First-principles data

At the SevenNet-l3i5 (machine-learned potential) level, Ti5Mn4Co [P4/mmm] (remark: without LO-TO splitting) shows a highest zone-center phonon of 368 cm-1.
According to PBEsol, MgLaAgSi2 [I-4m2] (remark: without LO-TO splitting) has a highest zone-center phonon of 425 cm-1.
According to MACE-MPA-0 (machine-learned potential), cubic Co$_2$TiSc [Fm$\bar{3}$m] (remark: without LO-TO splitting) has a highest zone-center phonon of 266 cm-1.
According to PBEsol, monoclinic YLa$_5$Sb$_6$ [C2/m] (remark: without LO-TO splitting) has a highest zone-center phonon of 150 cm-1.
According to PBEsol, rhombohedral strontium digermanide [R$\bar{3}$m] (remark: without LO-TO splitting) has a highest zone-center phonon of 233 cm-1.
According to PET-OMat-S (machine-learned potential), tetragonal WTi$_2$Ge$_2$ [P4/mbm] (remark: without LO-TO splitting) has a highest zone-center phonon of 329 cm-1.
At the MACE-MPA-0 (machine-learned potential) level, tetragonal Zn$_4$Ag$_3$Co [P4/mmm] (remark: without LO-TO splitting) shows a highest zone-center phonon of 189 cm-1.
According to PBEsol, tetragonal Ag$_2$Mg$_4$Sr [P4$_2$/mnm] (remark: without LO-TO splitting) has a highest zone-center phonon of 282 cm-1.
According to PBEsol, cubic AlCu$_2$Pd [F$\bar{4}$3m] (remark: without LO-TO splitting) has a highest zone-center phonon of 283 cm-1.
According to PBEsol, Sc3BiTe2 [I4/mmm] (remark: without LO-TO splitting) has a highest zone-center phonon of 214 cm-1.
At the SevenNet-0+D3(BJ) (machine-learned potential) level, trigonal PbMg$_2$F$_6$ [P$\bar{3}$1m] (remark: without LO-TO splitting) shows a highest zone-center phonon of 423 cm-1.
At the EAM (force field) level, Ag5Al2 [R-3m] (remark: without LO-TO splitting) shows a highest zone-center phonon of 256 cm-1.
At the SevenNet-l3i5 (machine-learned potential) level, tetragonal PdSc$_2$Mg$_2$ [I4/mmm] (remark: without LO-TO splitting) shows a highest zone-center phonon of 205 cm-1.
According to PBEsol, tetragonal Zn$_3$Cu$_2$Nb [P4/mmm] (remark: without LO-TO splitting) has a highest zone-center phonon of 232 cm-1.
At the PBEsol level, orthorhombic W$_5$Ta$_6$Ti [Immm] (remark: without LO-TO splitting) shows a highest zone-center phonon of 243 cm-1.
At the PBEsol level, tetragonal SnZn$_2$SiAs$_4$ [I$\bar{4}$2m] (remark: without LO-TO splitting) shows a highest zone-center phonon of 401 cm-1.
At the PBEsol level, cubic AlZnCuNi [F$\bar{4}$3m] (remark: without LO-TO splitting) shows a highest zone-center phonon of 299 cm-1.
At the PET-OMat-S (machine-learned potential) level, Ru3Pt5 [P4/mmm] (remark: without LO-TO splitting) shows a highest zone-center phonon of 204 cm-1.
At the PBEsol level, MnSnSb2O8 [Cmmm] (remark: not the ground state; without LO-TO splitting) shows a highest zone-center phonon of 664 cm-1.
According to WC, tetragonal Ca$_4$Sr$_3$ [I4/mmm] (remark: without LO-TO splitting) has a highest zone-center phonon of 158 cm-1.
According to SevenNet-l3i5 (machine-learned potential), TaIr8 [I4/mmm] (remark: without LO-TO splitting) has a highest zone-center phonon of 189 cm-1.
According to EAM (force field), TiW8 [I4/mmm] (remark: without LO-TO splitting) has a highest zone-center phonon of 284 cm-1.
At the PBEsol level, tetragonal yttrium tantalate [I4$_1$md] (remark: without LO-TO splitting) shows a highest zone-center phonon of 825 cm-1. Measurements on YTaO4 (M fergusonite (monoclinic)) find a highest zone-centre phonon of 825 cm⁻¹ (Raman-active modes only, Raman spectroscopy).
According to PET-OMat-S (machine-learned potential), tetragonal Fe$_2$GeSi [P4/mmm] (remark: without LO-TO splitting) has a highest zone-center phonon of 414 cm-1.
According to PBEsol, monoclinic Ti$_4$HfC$_2$N$_3$ [C2/m] (remark: without LO-TO splitting) has a highest zone-center phonon of 682 cm-1.
According to PBEsol, InGa4As2Sb3 [I-4m2] (remark: without LO-TO splitting) has a highest zone-center phonon of 242 cm-1.
At the MACE-MPA-0 (machine-learned potential) level, RbTlZn2Sb2 [P-3m1] (remark: without LO-TO splitting) shows a highest zone-center phonon of 188 cm-1.
According to PBEsol, orthorhombic SnAu$_2$SrSe$_4$ [I222] (remark: without LO-TO splitting) has a highest zone-center phonon of 228 cm-1.
At the PET-OMat-S (machine-learned potential) level, Sr3Ga4 [Immm] (remark: without LO-TO splitting) shows a highest zone-center phonon of 179 cm-1.
According to PBEsol, tetragonal Zn$_3$WZr$_4$ [P4/mmm] (remark: without LO-TO splitting) has a highest zone-center phonon of 212 cm-1.
At the SevenNet-0 (machine-learned potential) level, monoclinic Bi$_4$SeTe$_5$ [C2/m] (remark: without LO-TO splitting) shows a highest zone-center phonon of 125 cm-1.
According to LDA, GeBi2Se4 [R-3m] (remark: without LO-TO splitting) has a highest zone-center phonon of 189 cm-1.